Computed values

We ran LDA on a neutral H interstitial defect (H(i)) in tetragonal TiNb2Cu (#99) (supercell size: 32 atoms, reference: pure elements) (remark: doubtful: it includes the strain energy of another functional's geometry) and found that its defect formation enthalpy ΔH_f is -0.72 eV.
We ran HSE06 on a (10-10)-oriented surface of hexagonal YAgAl (#189) (t_film = 12.4 Å) and found that its calculated band gap is 0.00 eV.
When Ta-site Hf (HfTa) (next to 12 Co, 3 Ta and 1 Ti) in monoclinic TiTa2NbCo8 (#8) (1 of 6 replaced) is calculated with PBEsol (remark: doubtful: it relaxed to a cell whose proportions differ from the given one's by over 8%), the DOS near E_F (about ±0.4 eV) is 1.396 states/eV per atom, the spin polarization near the Fermi level is -7.59 %, the net spin magnetic moment per cell is 5.128 μB and the max. atomic spin moment m_s is 0.315 μB.
We ran MACE-MPA-0 (machine-learned potential) on a neutral vacancy on the Ti sublattice (VTi) in tetragonal TiTaCo2Al4 (#99) (supercell size: 32 atoms, reference: pure elements) and found that its defect formation enthalpy ΔH_f is 2.85 eV.